{"formula": "orthorhombic Cd3TeS2", "sg": "No. 43", "case": "Cd vacancy, Wyckoff 16b, (x, y, z) = (0.02, 0.08, 0.51)", "xc": "HSE06", "transition level above valence band (+2/0) [eV]": 0.41, "transition level below conduction band (+2/0) [eV]": 1.26, "transition level above valence band (0/-1) [eV]": 0.94, "transition level below conduction band (0/-1) [eV]": 0.74, "transition level above valence band (-1/-2) [eV]": 0.98, "transition level below conduction band (-1/-2) [eV]": 0.69}
{"formula": "(01-1)-oriented triclinic C8H11NO7 surface", "sg": "No. 2", "case": "H termination above O, a half layer of H, a half layer of H, H, NHO, H2O and H3O, from the bulk band edges", "xc": "HSE06", "ionization potential [eV]": 5.27}